Computed values

configuration 059291 of the −2 charge state of the defect formed in silicon by removing 4 host atom(s) and introducing 2 carbon atom(s) | r2SCAN meta-GGA | E_rel (start = 0) -2.74 eV